Crystal	Case	Theory	Remark	Nuclear quadrupole coupling constant C_Q of ¹⁷O [MHz]	EFG asymmetry parameter η
glassy InGaZnO4	O atom (neighbours Ga at 2.03 Å (which has 4 O), Zn at 2.04 Å (4 O), In at 2.09 Å (6 O), Zn at 2.11 Å (4 O); 3.61 Å from the defect) at interstitial H (charge -1; as H on metal; nearest metals Zn at 1.7 Å, In at 2.1 Å, Zn at 2.9 Å, Ga at 3.0 Å and In at 3.2 Å)	r2SCAN meta-GGA	such values missed their lab check; a learned potential made the glass; usually not the lowest form at this charge; includes a lasting rearrangement of the glass	-2.38	0.54